| Crystal | Space group | System | Theory | Result |
|---|---|---|---|---|
| Au₂Pd | Cmcm, #63 | - | PBE | near-Fermi-level density of states (DOS, window half-width ≈ 0.2 eV) 0.319 states/eV per atom |
| TiCoSi | Pnma | +3% uniaxial strain along [010], other dimensions held | LDA | theoretical E_gap 0.0 eV |